interstitial oxygen in amorphous indium zinc oxide (In:Zn = 5:1), mean over 4 sites with 3 In + 1 Zn around the defect's anion, Fermi level at the conduction band minimum, against ½O2 by HSE06 hybrid DFT (remark: a learned potential made the glass; not checked against measurements, and a related check on crystals missed) -> formation energy (charge -2) -0.29 eV
Ta4N3 (#139), Ni-on-Ta substitution, ordered-vacancy NaCl-type structure, most stable of the symmetry-inequivalent sites by PBEsol on r2SCAN geometries (remark: not checked against measurements) -> solution energy (against bulk Ni and bulk Ta) 1.78 eV
c-BN, Co-on-B substitution, charge 0, spin 1, about Cs symmetry, nucleus: N with 3 B at 1.51 to 1.53 Å and 1 Co at 1.79 Å, 1.79 Å from the atom with the most spin by HSE06 hybrid DFT -> net p spin on the atom (in its PAW sphere) 0.064 electrons
gas-phase dissociation Mo(MeCp)(NO) → Mo(MeCp) + NO by CCSD(T)//ωB97X-D3(BJ) (remark: not checked against measurements; a large triples correction; a ground state's spin is unsure; spin-contaminated) -> bond dissociation energy at 0 K 3.65 eV
SiH2I2* → SiHI2* + H* on a CoSi(100) slab (Co/Si-terminated) with a preadsorbed Cp coverage of 1.9 nm⁻², A = 1.56 nm² by RPBE//rev-vdW-DF2 (remark: not checked against measurements; it may split as it lands) -> reaction energy (each species adsorbed separately) 0.03 eV
tetragonal rutile SnO2, Zn-on-Sn substitution, N↑ − N↓ equivalent to 3 μB at q = +1 and 2 μB at q = 0 by r2SCAN meta-GGA (remark: the same atoms are lower as another defect; one charge would lose its carrier to a band; such values missed their lab check) -> relaxation energy (charge +1, from the geometry of charge 0) 0.34 eV, Huang Rhys factor (charge +1, from the geometry of charge 0) 5.8, effective phonon energy (charge +1, along the +1/0 configuration coordinate) 27 meV, relaxation energy (charge 0, from the geometry of charge +1) 0.33 eV, Huang Rhys factor (charge 0, from the geometry of charge +1) 5.5, effective phonon energy (charge 0, along the +1/0 configuration coordinate) 27 meV
the second transition state in the aqueous cleavage of the Si-O bond of Si(OSiH3)2(O⁻)-OSiH3 (a cluster model of SiO2 in an alkali) by F⁻, 3 further explicit waters, etchant at 1 mol/L, associative path; at this point: Si-O forms and Si-O breaks by ωB97M-V/SMD//B3LYP-D4 (remark: a structure keeps a stray imaginary mode; continuum solvation is poor at so high a charge) -> Si-O Wiberg bond order (bond to the leaving group) 0.21, intrinsic atomic orbital charge on the central Si 1.87 e, intrinsic atomic orbital charge on the leaving O -1.03 e
amorphous multicomponent oxide with In, Ga and Zn cations in a mole ratio of 5:1:6, O atom (bonded to 2 In and 2 Zn; 3.69 Å from the defect) at an O vacancy with one H 2.5 Å away (charge -1; as H on metal; the missing O was bonded to 3 In; the metals nearest to the vacant site are In at 1.9 Å, In at 2.2 Å, In at 2.4 Å, In at 2.5 Å and Ga at 3.6 Å) by LAK on r2SCAN geometries (remark: such values missed their lab check; a learned potential made the glass; it may ionize in a larger cell; metals trap two of the electrons, and in HSE06 such forms are almost never as stable as charge +1; includes a lasting rearrangement of the glass) -> quadrupole coupling C_Q of ¹⁷O -1.93 MHz
SiO2 on (111) silicon, O atom (bonded to 2 Si at 1.59 to 1.68 Å with an angle of 148°; 1.6 Å from the defect's centre; 2.0 Å into the amorphous SiO2 from the interface) at a Si dangling bond (backed by two O and one Si) (charge +1; 1.2 Å into the amorphous SiO2 from the interface) in a stack by HSE06 ΔSCF (remark: atoms' shifts narrowly missed their lab check; one small model of the interface) -> core-level O 1s binding-energy shift (relative to the same atom without the defect) 1.38 eV
CuAl2 (#140), C_i-F_i defect pair, θ phase, 96-atom host supercell by r2SCAN meta-GGA -> C-F distance (in the most stable configuration found) 3.10 Å
In0.5Ga0.5As(110) (clean surface), etch step *GaBr2 + HBr(g) → *GaBr2-Br + H (on 1 As), where Br is shared with In (HBr splitting its H-Br bond; once the site has reacted with 2 HBr), in-plane cell area of 1.46 nm² by r2SCAN+rVV10 (remark: not checked against measurements; the alloy is an ordered stand-in) -> adsorption energy before reaction (negative if bound) -0.46 eV, reaction energy (from the separated reactants to the product) -0.88 eV
amorphous InGaZnO4 of low density (5.53 g/cm³), O atom (of a hydroxyl; neighbours Ga at 1.95 Å (which has 4 O), Zn at 1.98 Å (4 O); H at 1.002 Å; 1.0 Å from the defect) at interstitial H (charge +1; as a hydroxyl; nearest metals Ga at 2.3 Å, Zn at 2.3 Å, Zn at 2.7 Å, Ga at 2.8 Å and In at 3.0 Å), 1 eV broadening, energy scale calibrated to ZnO's measured peak by LAK with a full core hole on r2SCAN geometries (remark: such values missed their lab check; a learned potential made the glass) -> onset of the O K-edge absorption (where the cross-section reaches 0.25 Mb) 533.25 eV, centroid of the O K-edge absorption (over 528 to 548 eV) 539.28 eV, peak energy of the O K-edge absorption (1st of 2 peaks) 536.9 eV, peak energy of the O K-edge absorption (2nd of 2 peaks) 539.5 eV
amorphous multicomponent oxide with In, Ga and Zn cations in a mole ratio of 3:1:1, O atom (bonded to 3 In and 1 Ga at 1.98 to 2.47 Å), no defects, quench #7 by HSE06 on r2SCAN geometries (remark: such values missed their lab check; a learned potential made the glass; the sign means little, as η is near 1) -> quadrupole coupling C_Q of ¹⁷O 2.17 MHz
second intermediate in the cleavage of the Si–N bond of the SiCN cluster model SiF3-NHCH3 by OH⁻ in aqueous solution, 3 further explicit waters, etchant at 1 mol/L, associative path; at this point: adduct by ωB97M-V/SMD//B3LYP-D4 -> Si-N Wiberg bond order (bond to the leaving group) 0.74, intrinsic atomic orbital charge on the central Si 1.95 e, intrinsic atomic orbital charge on the leaving N -0.86 e, Si-O Wiberg bond order (new bond) 0.67
the reaction Ti(N(CH3)2)2Cl2* + H* → Ti(N(CH3)2)2Cl* + HCl* on Al-terminated γ-TiAl(110) precovered with 6.6 H per nm², 1.37 nm² cell by optB88-vdW//rev-vdW-DF2 (remark: the same calculation in rev-vdW-DF2 missed its lab check on clean surfaces' barriers; the layer has a lower arrangement that the search missed; the layer rearranges into a lower form than its reference; only an estimate, as no saddle converged) -> energy of the transition state less that on the clean surface, both relative to the gas -0.42 eV
zinc-blende SiGe, Tc-on-Si substitution, an ordered alloy, charge 0, spin 1/2, about D2d symmetry, nucleus: Si with 4 Ge at 2.40 to 2.41 Å, 3.93 Å from the atom with the most spin, mean of 8 alike by HSE06 hybrid DFT (remark: the isotropic part lacks core polarization) -> principal ²⁹Si hyperfine value (smallest in size) -1.96 MHz, principal ²⁹Si hyperfine value (middle in size) -2.21 MHz, principal ²⁹Si hyperfine value (largest in size) -2.94 MHz
gas-phase reaction between ZrCl4 and SiHCl yielding the insertion product Zr(SiHCl2)Cl3 by CCSD(T)//ωB97X-D3(BJ) (remark: the same calculation in ωB97M-V missed its lab check on transition metals' reaction enthalpies; the bond is only partly broken in the product) -> reaction enthalpy at 298 K -88.1 kJ/mol
amorphous In-Ga-Zn oxide (In:Ga:Zn = 1:3:2), O atom (neighbours Ga at 1.86 Å (which has 5 O), In at 2.03 Å (5 O), In at 2.20 Å (6 O)), defect-free, quenched sample 5, 1 eV broadening, energy scale calibrated to ZnO's measured peak by LAK with a full core hole on r2SCAN geometries (remark: not checked against measurements; a learned potential made the glass) -> peak cross-section of the O K-edge absorption (1st of 3 peaks) 0.86 Mb, peak cross-section of the O K-edge absorption (2nd of 3 peaks) 0.82 Mb, peak cross-section of the O K-edge absorption (3rd of 3 peaks) 0.55 Mb
TaN (P-62m), ε-phase structure, in shear on (01-10) along [0001], other stresses relaxed by DFT (PBEsol) (remark: not checked against measurements; in r2SCAN an instability sets in before the peak) -> engineering shear strain at the peak stress 24.5 %
CuCl(110) slab, ligand transfer Cl* + Hdmae → dmae* + HCl (dmae = 2-dimethylaminoethoxide), which hands dmae to a top Cu atom (originally bonded to 3 Cl), cell area 1.60 nm² by r2SCAN+rVV10 (remark: other bonds change too; the saddle may be that of another motion; the whole slab distorted, so it may not be the real surface) -> zero-point correction to the activation barrier (from the adsorbed state) -0.12 eV
amorphous multicomponent oxide with In, Ga and Zn cations in a mole ratio of 2:1:3, Ga atom (bonded to 4 O; 3.63 Å from the defect) at an O vacancy (charge 0; the missing O was bonded to 2 In and 1 Zn; nearest metals In at 1.7 Å, In at 2.2 Å, Zn at 2.4 Å, In at 3.0 Å and In at 3.1 Å) by LAK on r2SCAN geometries (remark: such values missed their lab check; a learned potential made the glass; the sign means little, as η is near 1) -> quadrupole coupling C_Q of ⁷¹Ga -15.3 MHz
Ni3Si (#221), solute Ag atoms, Δμi ≤ 0 and vacancy E_f ≥ 0 as the only bounds on the rich limits, no limits from other compounds by RPBE on r2SCAN geometries (remark: the same calculation in r2SCAN missed its lab check; this route is in doubt) -> equilibrium activation energy of diffusion by Ni vacancies, from its most stable site (Ni-rich) 2.50 eV, equilibrium activation energy of diffusion by Ni vacancies, from its most stable site (Si-rich) 1.61 eV
a-InGaO (In:Ga = 3:1), O atom (bonded to 2 In and 1 Ga at 1.88 to 2.11 Å), no defects, quench #6 by r2SCAN meta-GGA (remark: such values missed their lab check; a learned potential made the glass) -> quadrupole coupling C_Q of ¹⁷O 4.29 MHz, field-gradient asymmetry η 0.36
Dy2O3 (#206), Ru interstitial, each chemical potential set to the energy per atom of the pure element by rev-vdW-DF2 with HSE06 band edges (remark: a lower state may be missing; the guest's 4f shell is frozen; not checked against measurements) -> formation energy with Fermi level in mid gap 3.23 eV, most stable charge with Fermi level in mid gap 2 e